Computed values

At the r2SCAN ΔSCF level, an O atom (neighbours Ga at 1.87 Å (which has 4 O), In at 2.09 Å (5 O), In at 2.21 Å (5 O), In at 2.54 Å (4 O); 2.4 Å from the defect) at an O vacancy (charge 0; the missing O was bonded to 2 In and 1 Ga; nearest metals Ga at 1.9 Å, In at 1.9 Å, In at 2.4 Å, Zn at 3.3 Å and Zn at 3.4 Å) in amorphous InGaZnO4 with a low mass density of 4.75 g cm⁻³ (remark: not checked against measurements; a learned potential made the glass; the structure isn't a minimum in HSE06) shows an O 1s chemical shift in binding energy, referenced to the average of all O sites in the defect-free film of 0.55 eV.